CdBr3 (C2) by DFT-LDA -> computed smallest direct gap 2.238 eV
HgZn3Se3Te (R3m) by PBE0 -> computed smallest direct gap 1.741 eV
CaSnTe2 (P4/mmm) by r²SCAN (remark: doubtful) -> computed smallest direct gap 0.448 eV
RbLiSe (P4/nmm), +2.4% uniaxial strain along [100] by PBE0@PBE -> computed smallest direct gap 4.122 eV
SrZrF6 (R-3) by r2SCANh -> computed smallest direct gap 8.938 eV
As4Se5 (P21/m, monoclinic), on the lattice of As4S5 by evGW@r2SCAN -> computed smallest direct gap 2.358 eV
B2 CaSe by DD-RSH-CAM -> computed smallest direct gap 1.745 eV [experiment: CaSe (NaCl type, Fm-3m): smallest direct gap 4.9 eV (single crystal, 2 K, direct gap at X point)]
strontium copper fluoride (SrCu6F8) (R-3, rhombohedral), +2.25% biaxial strain in the (0001) plane, other dimensions held by r²SCAN -> computed smallest direct gap 0.632 eV